Simulation summary

Calculations on one NO molecule in densified SiO₂ glass (one supercell's bottleneck, ring window of 8 Si + 8 O atoms, centered 1.93 Å from the nearest atom of the guest-free host, minimum contact distance d(O–O) = 2.39 Å) with r2SCAN+rVV10 (remark: the glass is a bond-switching model; the search can miss sites where the gas takes an electron or reacts) yield a length of the activated jump of 3.7 Å, a greatest start-to-end displacement of an atom of the glass matrix in the activated hop of 0.3 Å, an energy barrier for that single jump from its higher-energy side at coarser settings of 0.38 eV and a migration energy Em for that individual jump from its deeper side, computed with coarser settings of 0.89 eV.